First-principles data

Q: What does DD-r²SCANH give for β-dicalcium silicate?
A: The calculated E_g is 8.47 eV.

Q: What does PET-MAD corrected by r²SCAN+rVV10, by classical dynamics give for BaAg4S3 (space group R-3m) (element: Ag, temperature: 600, vacancies: 0)?
A: The log Ag tracer diffusivity (or upper bound) in the defect-free crystal at 600 K is -5.13 log₁₀ of cm²/s, the log₁₀ Ag-ion conductivity (or upper bound) of the defect-free crystal at 600 K from MD with a DFT-corrected potential is -0.12 S/cm and the activation energy for Ag diffusion in the perfect crystal from MD with a DFT-corrected potential is 0.15 eV.

Q: What does r²SCAN give for PdAl12 (space group Cmmm)?
A: The net spin moment is 0.00 μB/atom.

Task: estimate the r²SCAN result for CaBeGe (space group P4/nmm).
Answer: E_form -0.45 eV atom⁻¹

Task: estimate the DFT code (PBE) result for the NbC electrode on 2.2-nm-thick HfO2 and 0.4-nm-thick SiO2 with 1 aluminum atom(s) in the capping plane, 3 oxygen-plane and 4 contact-plane sites unoccupied, and 2 nitrogen atom(s) in the second plane.
Answer: gate voltage at threshold 0.486 V, log₁₀(J_gate) -4.91 A/cm², channel charge density 3.80 10¹²/cm², effective WF 4.68 eV and W_sep 8.17 J/m2

Task: estimate the r²SCAN with independent particles and HSE06's gap, at long wavelengths result for LiCd7PdRh15O32 (space group Cm) (gap: HSE06, wavelength: 589, thickness: 500).
Answer: static refractive index in the independent-particle approximation 2.62 and static birefringence Δn (IPA) 0.051

Task: estimate the VASP (PBEsol with hybrid band edges) result for a 4H-SiC crystal grown in hydrogen (10^−1 bar, 2200 °C, anion share 0.9) with Al incorporated at 10^18.8 cm⁻³ (remark: hydrogen from H2 or its compound with the anion, whichever gives it the lower chemical potential).
Answer: log10 of the hole concentration in cm⁻³ 16.46, log₁₀ of the concentration of compensating charges in cm⁻³ 15.48, solid solubility as log10(atoms/cm³) 20.34 and dopant chemical potential relative to saturation -1.25 eV

Task: estimate the r²SCAN result for YScNi (space group P-62m).
Answer: calculated E_g 0.00 eV

Q: What does r²SCAN give for S-MgCuAl2?
A: The ρ_calc is 3.63 g/cc, the decomposition energy (negative if stable) is -27 meV atom⁻¹, the cohesion energy is 3.39 eV atom⁻¹ and the DOS at the Fermi level is 0.27 per eV per atom.

Q: What does HSE give for vacancy-ordered double perovskite Rb2PtBr6 (space group Fm-3m)?
A: The calculated direct band gap is 2.11 eV.

Q: What does r²SCAN give for Ni2TiAl (space group Fm-3m)?
A: The net spin moment is 0.00 μB/atom.

Task: estimate the GW (G₀W₀@r²SCAN) result for Li2WO4 (space group I-42d).
Answer: calculated E_g 7.94 eV
Measurements on Li2WO4 (R-3) find an optical gap of 4.1 eV (direct-transition Tauc fit, Kubelka-Munk Tauc plot).

Task: estimate the VASP (PBEsol) result for the TiW (B2) phase at W richness 0.3.
Answer: {100} facet exposure percentage 84.1 %, avg. workfunction 3.52 eV and mean surface stress ⟨f⟩ 0.752 N/m

Q: What does r²SCAN give for the (301) surface of GeAs (space group I4mm)?
A: The surface energy γ is 0.35 J/m2.

Task: estimate the GGA-PBE result for Sc2Sb(001) surface (space group P4/nmm).
Answer: WF 2.99 eV

Task: estimate the r²SCAN+rVV10 result for Ca3Cu2P2S (space group P63/mmc).
Answer: ρ_calc 3.65 g/cc and cohesion energy 4.48 eV atom⁻¹